DFT results

1. three-step thermal ALD of Mo on the Mo(110) surface with sequential MoF6, HI and H2 exposures, doses: 10 Pa for 2 s then 100 Pa for 10 s then 100 Pa for 10 s, with 5 s purges: a mean-field microkinetic model on r2SCAN+rVV10//rev-vdW-DF2 (worse than guessing on published processes) (remark: this model missed its lab check; no growth of Mo, with solid MoI2 favoured; that may be false, as this functional puts deposition too far uphill) net number of Mo atoms deposited per unit area per cycle at 100 °C 0.00 atoms/nm²